Computed values

compound  system  functional  highest single-atom vibrational wavenumber with all other atoms frozen [cm^-1]  middle principal Einstein frequency of the atom with the rest of the lattice held fixed [cm^-1]  single-atom vibrational frequency in the softest direction with all other atoms frozen [cm^-1]
zinc blende GaAs  complex of Si replacing As and an interstitial Li atom, charge 0, C3v symmetry, atom: the defect's Li, with 1 Si, 3 As and 6 Ga as neighbours  r2SCAN meta-GGA  377  360  358